Computed values

a-SiO2 slab with 4.1 surface OH per nm², reaction O-H* + Hf(NMe2)4 → O-Hf(NMe2)3* + HNMe2 (Hf(NMe2)4 = tetrakis(dimethylamido)hafnium) at a full inhibitor layer of 1,3-dimethylimidazol-2-ylidene (bound by IMe + H* → C5H9N2*; 0.7 per nm²), surface cell area 1.45 nm²
functional: optB88-vdW//r2SCAN+rVV10
remark: not checked against measurements; from a constrained structure, not a true saddle; one patch of a glass that a learned potential made; the slab has a lower form
transition-state energy (relative to the separated reactants): -0.93 eV
activation barrier (from the adsorbed state): 0.54 eV